Simulation summary

Within optB88-vdW, WC-type NbN is found to have a density of states within about 0.2 eV of the Fermi energy of 0.121 states/eV per atom. Within mBJ, F on the O site (next to 1 Ge, 1 Si and 1 Sn) in ordered Sn0.5Si0.25Ge0.25O2 (Immm) (1 in 16) is found to have a calculated largest energy gap near the Fermi level of 2.589 eV and a calculated energy gap between occupied and unoccupied states of 0.000 eV.